DFT results

Task: estimate the HSE12s result for Ge4SeTe3 [Pm] (+0.8% uniaxial strain along [100]).
Answer: calculated smallest direct gap 0.630 eV

Q: What does HSE06@PBE give for Ga2AlPAs2 [Imm2] (-3% biaxial strain in the (010) plane)?
A: The calculated smallest direct gap is 1.768 eV.